Computed values

formula & symmetry & system & method & remark & work function [eV] \\
\hline
Ti3CrN4 (titanium chromium nitride) & No. 166 & (11-20) facet, 5.9 Å thin film & hybrid DFT (HSE06) & doubtful & 3.4 \\
BaSrPd2P2 & P-3m1 & (11-20) surface, 6.2 Å film & r2SCAN+SOC & - & 3.0 \\
half-Heusler TiNiGe(110) surface & No. 216 & 5.9 Å thin film & DFT (r2SCAN) & - & 4.3 \\
Nb-Ru compound Nb2Ru & - & film with its surfaces parallel to the (001) planes, ≈10 Å thick, Nb → V substitution at the outermost Nb sites & DFT-PBEsol & - & 3.8 \\
Ca4LaSe5 (calcium lanthanum selenide) & No. 139 & (110) facet, 8.9 Å thin film & vdW-DF & - & 2.3 \\
TiRu6Si5 & Cmmm & (010) surface, 18.7 Å film & DFT (r2SCAN) & - & 4.9 \\
Ba-Zn-Al compound Ba2Zn2Al & No. 12 & (010) facet, 9.9 Å thin film & DFT-PBEsol & - & 2.7 \\
GdPtSi & I41md & (100) surface, 8.2 Å film & hybrid DFT (HSE06) & - & 3.6 \\
CuIn2Sb2 (copper indium antimonide) & No. 14 & (001) facet, 8.4 Å thin film & hybrid DFT (HSE06) & - & 4.1 \\
CrNiN2 (chromium nickel nitride) & No. 122 & (110) facet, 7.6 Å thin film & DFT-PBEsol & - & 5.2 \\
TiRh2 & - & (010) film, about 12 Å thick & DFT (r2SCAN) & - & 4.9 \\
Mo2Si3C5(010) surface & No. 44 & 7.6 Å thin film & HSE12s & - & 5.1 \\
Ca-Mg-Y compound Ca3Mg4Y2 & No. 164 & (11-20) facet, 11.0 Å thin film & DFT-PBEsol & - & 3.3 \\
Ti4NbCo5 & P4/mmm & (101) surface, 11.4 Å film & DFT-PBEsol & - & 4.0 \\
TaSi2C3(100) surface & No. 119 & 7.9 Å thin film & DFT (r2SCAN) & - & 4.4 \\
Sc4Te4Se(110) surface & No. 12 & 11.3 Å thin film & SG4 & - & 3.6 \\